{"compound": "Ga6V5Ta", "space_group": "P2/m", "method": "r2SCAN", "free-carrier plasma frequency [eV]": 3.64, "rms band velocity at the Fermi level [×10⁵ m/s]": 3.96, "resistivity–mean free path product (ρλ) [×10⁻¹⁶ Ω m²]": 16.0, "ω_p,min [eV]": 2.72, "maximum plasma frequency [eV]": 4.41, "resistivity–mean free path product along the best axis [×10⁻¹⁶ Ω m²]": 11.1}
{"compound": "Sn6InBa2", "space_group": "P-3m1", "method": "r2SCAN", "free-carrier plasma frequency [eV]": 4.47, "rms band velocity at the Fermi level [×10⁵ m/s]": 7.69, "resistivity–mean free path product (ρλ) [×10⁻¹⁶ Ω m²]": 20.2, "ω_p,min [eV]": 2.61, "maximum plasma frequency [eV]": 5.15, "resistivity–mean free path product along the best axis [×10⁻¹⁶ Ω m²]": 15.6}
{"compound": "Mg2FeIrGe2", "space_group": "Ibam", "method": "r2SCAN", "free-carrier plasma frequency [eV]": 1.64, "rms band velocity at the Fermi level [×10⁵ m/s]": 3.00, "resistivity–mean free path product (ρλ) [×10⁻¹⁶ Ω m²]": 59.0, "ω_p,min [eV]": 1.33, "maximum plasma frequency [eV]": 1.90, "resistivity–mean free path product along the best axis [×10⁻¹⁶ Ω m²]": 44.8}
{"compound": "Ni5RuZn6", "space_group": "Cmmm", "method": "r2SCAN", "free-carrier plasma frequency [eV]": 4.46, "rms band velocity at the Fermi level [×10⁵ m/s]": 5.25, "resistivity–mean free path product (ρλ) [×10⁻¹⁶ Ω m²]": 13.8, "ω_p,min [eV]": 4.26, "maximum plasma frequency [eV]": 4.71, "resistivity–mean free path product along the best axis [×10⁻¹⁶ Ω m²]": 12.6}
{"compound": "Mg3Ni2PdIn3", "space_group": "P-62m", "method": "r2SCAN", "free-carrier plasma frequency [eV]": 4.67, "rms band velocity at the Fermi level [×10⁵ m/s]": 5.93, "resistivity–mean free path product (ρλ) [×10⁻¹⁶ Ω m²]": 15.2, "ω_p,min [eV]": 4.21, "maximum plasma frequency [eV]": 4.88, "resistivity–mean free path product along the best axis [×10⁻¹⁶ Ω m²]": 14.9}
{"compound": "Zr3Pd4Bi4", "space_group": "Pm", "method": "r2SCAN", "free-carrier plasma frequency [eV]": 1.91, "rms band velocity at the Fermi level [×10⁵ m/s]": 3.22, "resistivity–mean free path product (ρλ) [×10⁻¹⁶ Ω m²]": 45.6, "ω_p,min [eV]": 1.22, "maximum plasma frequency [eV]": 2.32, "resistivity–mean free path product along the best axis [×10⁻¹⁶ Ω m²]": 32.1}
{"compound": "In3Ni2Sc3", "space_group": "P-62m", "method": "r2SCAN", "free-carrier plasma frequency [eV]": 3.97, "rms band velocity at the Fermi level [×10⁵ m/s]": 4.57, "resistivity–mean free path product (ρλ) [×10⁻¹⁶ Ω m²]": 15.4, "ω_p,min [eV]": 2.89, "maximum plasma frequency [eV]": 5.52, "resistivity–mean free path product along the best axis [×10⁻¹⁶ Ω m²]": 8.02}
{"compound": "Al7Ag4Ba3", "space_group": "C2/m", "method": "r2SCAN", "free-carrier plasma frequency [eV]": 3.03, "rms band velocity at the Fermi level [×10⁵ m/s]": 4.69, "resistivity–mean free path product (ρλ) [×10⁻¹⁶ Ω m²]": 27.1, "ω_p,min [eV]": 2.12, "maximum plasma frequency [eV]": 4.02, "resistivity–mean free path product along the best axis [×10⁻¹⁶ Ω m²]": 17.5}
{"compound": "ZnCu3", "space_group": "Pmmn", "method": "r2SCAN", "free-carrier plasma frequency [eV]": 8.49, "rms band velocity at the Fermi level [×10⁵ m/s]": 11.3, "resistivity–mean free path product (ρλ) [×10⁻¹⁶ Ω m²]": 7.94, "ω_p,min [eV]": 7.72, "maximum plasma frequency [eV]": 9.41, "resistivity–mean free path product along the best axis [×10⁻¹⁶ Ω m²]": 6.54}
{"compound": "ScPt2Ga", "space_group": "Cmcm", "method": "r2SCAN", "free-carrier plasma frequency [eV]": 4.22, "rms band velocity at the Fermi level [×10⁵ m/s]": 4.86, "resistivity–mean free path product (ρλ) [×10⁻¹⁶ Ω m²]": 14.8, "ω_p,min [eV]": 3.26, "maximum plasma frequency [eV]": 4.85, "resistivity–mean free path product along the best axis [×10⁻¹⁶ Ω m²]": 11.1}
{"compound": "YPt9In2", "space_group": "P4/mmm", "method": "r2SCAN", "free-carrier plasma frequency [eV]": 3.88, "rms band velocity at the Fermi level [×10⁵ m/s]": 3.53, "resistivity–mean free path product (ρλ) [×10⁻¹⁶ Ω m²]": 13.0, "ω_p,min [eV]": 3.36, "maximum plasma frequency [eV]": 4.11, "resistivity–mean free path product along the best axis [×10⁻¹⁶ Ω m²]": 11.7}
{"compound": "AuIrLa3", "space_group": "Cmcm", "method": "r2SCAN", "free-carrier plasma frequency [eV]": 2.76, "rms band velocity at the Fermi level [×10⁵ m/s]": 3.20, "resistivity–mean free path product (ρλ) [×10⁻¹⁶ Ω m²]": 22.5, "ω_p,min [eV]": 2.43, "maximum plasma frequency [eV]": 3.24, "resistivity–mean free path product along the best axis [×10⁻¹⁶ Ω m²]": 16.8}
{"compound": "ZnCuRh2", "space_group": "Cm", "method": "r2SCAN", "free-carrier plasma frequency [eV]": 4.10, "rms band velocity at the Fermi level [×10⁵ m/s]": 3.10, "resistivity–mean free path product (ρλ) [×10⁻¹⁶ Ω m²]": 10.2, "ω_p,min [eV]": 3.63, "maximum plasma frequency [eV]": 4.73, "resistivity–mean free path product along the best axis [×10⁻¹⁶ Ω m²]": 8.28}
{"compound": "Ag4Mg", "space_group": "I4/m", "method": "r2SCAN", "free-carrier plasma frequency [eV]": 8.57, "rms band velocity at the Fermi level [×10⁵ m/s]": 13.4, "resistivity–mean free path product (ρλ) [×10⁻¹⁶ Ω m²]": 9.13, "ω_p,min [eV]": 8.41, "maximum plasma frequency [eV]": 8.64, "resistivity–mean free path product along the best axis [×10⁻¹⁶ Ω m²]": 8.95}
{"compound": "skutterudite Fe4CaP12", "method": "r2SCAN", "free-carrier plasma frequency [eV]": 1.39, "rms band velocity at the Fermi level [×10⁵ m/s]": 1.59, "resistivity–mean free path product (ρλ) [×10⁻¹⁶ Ω m²]": 52.6, "transport spin polarization P_t [%]": 18}
{"compound": "Ag2RhMg3", "space_group": "P-3m1", "method": "r2SCAN", "free-carrier plasma frequency [eV]": 5.85, "rms band velocity at the Fermi level [×10⁵ m/s]": 8.69, "resistivity–mean free path product (ρλ) [×10⁻¹⁶ Ω m²]": 13.0, "ω_p,min [eV]": 5.29, "maximum plasma frequency [eV]": 6.11, "resistivity–mean free path product along the best axis [×10⁻¹⁶ Ω m²]": 12.1}
{"compound": "PtRh2Fe3", "space_group": "P4/mmm", "method": "r2SCAN", "free-carrier plasma frequency [eV]": 3.83, "rms band velocity at the Fermi level [×10⁵ m/s]": 3.87, "resistivity–mean free path product (ρλ) [×10⁻¹⁶ Ω m²]": 13.7, "ω_p,min [eV]": 2.96, "maximum plasma frequency [eV]": 5.14, "resistivity–mean free path product along the best axis [×10⁻¹⁶ Ω m²]": 7.26}
{"compound": "NiTiAs2", "space_group": "Pnma", "method": "r2SCAN", "free-carrier plasma frequency [eV]": 2.93, "rms band velocity at the Fermi level [×10⁵ m/s]": 3.19, "resistivity–mean free path product (ρλ) [×10⁻¹⁶ Ω m²]": 19.2, "ω_p,min [eV]": 2.31, "maximum plasma frequency [eV]": 3.70, "resistivity–mean free path product along the best axis [×10⁻¹⁶ Ω m²]": 13.1}
{"compound": "ZrTa3C4", "space_group": "I4/mmm", "method": "r2SCAN", "free-carrier plasma frequency [eV]": 6.96, "rms band velocity at the Fermi level [×10⁵ m/s]": 8.55, "resistivity–mean free path product (ρλ) [×10⁻¹⁶ Ω m²]": 8.90, "ω_p,min [eV]": 6.15, "maximum plasma frequency [eV]": 7.33, "resistivity–mean free path product along the best axis [×10⁻¹⁶ Ω m²]": 8.21}
{"compound": "Ga5PdMg", "space_group": "P4/mmm", "method": "r2SCAN", "free-carrier plasma frequency [eV]": 6.90, "rms band velocity at the Fermi level [×10⁵ m/s]": 10.3, "resistivity–mean free path product (ρλ) [×10⁻¹⁶ Ω m²]": 11.1, "ω_p,min [eV]": 6.89, "maximum plasma frequency [eV]": 6.90, "resistivity–mean free path product along the best axis [×10⁻¹⁶ Ω m²]": 10.8}
{"compound": "Ba2Au4In3Ge", "space_group": "P-4m2", "method": "r2SCAN", "free-carrier plasma frequency [eV]": 4.08, "rms band velocity at the Fermi level [×10⁵ m/s]": 5.50, "resistivity–mean free path product (ρλ) [×10⁻¹⁶ Ω m²]": 17.5, "ω_p,min [eV]": 2.41, "maximum plasma frequency [eV]": 4.69, "resistivity–mean free path product along the best axis [×10⁻¹⁶ Ω m²]": 13.0}
{"compound": "Ca6Au3N", "space_group": "P21/c", "method": "r2SCAN", "free-carrier plasma frequency [eV]": 1.47, "rms band velocity at the Fermi level [×10⁵ m/s]": 2.41, "resistivity–mean free path product (ρλ) [×10⁻¹⁶ Ω m²]": 59.1, "ω_p,min [eV]": 1.37, "maximum plasma frequency [eV]": 1.55, "resistivity–mean free path product along the best axis [×10⁻¹⁶ Ω m²]": 53.7}
{"compound": "La2AlSb4", "space_group": "P-4m2", "method": "r²SCAN+rVV10", "free-carrier plasma frequency [eV]": 4.12, "rms band velocity at the Fermi level [×10⁵ m/s]": 8.41, "resistivity–mean free path product (ρλ) [×10⁻¹⁶ Ω m²]": 28.2, "ω_p,min [eV]": 1.29, "maximum plasma frequency [eV]": 4.97, "resistivity–mean free path product along the best axis [×10⁻¹⁶ Ω m²]": 19.9}
{"compound": "Au3AgPt", "space_group": "C2/c", "method": "r2SCAN", "free-carrier plasma frequency [eV]": 6.32, "rms band velocity at the Fermi level [×10⁵ m/s]": 9.61, "resistivity–mean free path product (ρλ) [×10⁻¹⁶ Ω m²]": 12.2, "ω_p,min [eV]": 5.66, "maximum plasma frequency [eV]": 6.87, "resistivity–mean free path product along the best axis [×10⁻¹⁶ Ω m²]": 10.3}